Calculated properties

Compound  Space group  System  Functional  Remark  Result
AlB5N6  R32  +0.8% uniaxial strain along [11-20]  PBE+D3(BJ)  -  hole eff. mass (directional harmonic avg.) 1.003 m_e; E_strained − E_unstrained 1.201 meV atom⁻¹; stress along the uniaxial loading direction (positive for tension) 5.263 GPa
lead zirconate titanate 50/50  Pmm2  -  r2SCAN  doubtful  hole eff. mass (directional harmonic avg.) 0.541 m_e
PbSiS4  P-4m2  -  r²SCAN+rVV10  -  hole eff. mass (directional harmonic avg.) 1.132 m_e; Hill shear modulus 16.25 GPa; polycrystalline Young's modulus (Hill) 41.66 GPa; elastic constant C11 128.2 GPa; elastic constant C12 0.41 GPa
Ca2PI  R-3m  +2.4% uniaxial strain along [11-20]  PBE+D3  -  hole eff. mass (directional harmonic avg.) 0.690 m_e; E_strained − E_unstrained 3.268 meV atom⁻¹; stress along the uniaxial loading direction (positive for tension) 1.523 GPa